Computed values

When F on O's site in amorphous InGaZnO4 of low density (5.53 g/cm³) (at an O site originally bonded to Ga at 1.81 Å, Ga at 1.90 Å, In at 2.14 Å) is calculated with HSE06 (relaxed in HSE06) (remark: a learned potential made the glass; not checked against measurements; one site in one model), the ΔE_rxn of O vacancy filling (½F₂ reference, charge 0 → +1, E_F = E_C, negative when favored) is -4.42 eV and the ΔE_rxn of O vacancy filling (½F₂ reference, charge +2 → +1, E_F = E_C, negative when favored) is -4.19 eV.